At the a mean-field microkinetic model on RPBE//rev-vdW-DF2 (worse than guessing on published processes) level, thermal ALD of Ru on Ru(0001) from Ru(dmbd)(CO)3, then CH3OH (doses: 10 Pa for 2 s then 100 Pa for 10 s, with 5 s purges, dmbd: 2,3-dimethylbutadiene) (remark: this model missed its lab check; the model has no sink for the precursor's carbon, so any that stays limits growth; no growth of Ru, with solid C favoured; that may be false, as this functional puts deposition too far uphill) shows a net Ru loading per cycle at T = 100 °C of 0.00 atoms/nm², a net Ru loading per cycle at T = 200 °C of 0.00 atoms/nm² and a net Ru loading per cycle at T = 300 °C of 0.00 atoms/nm².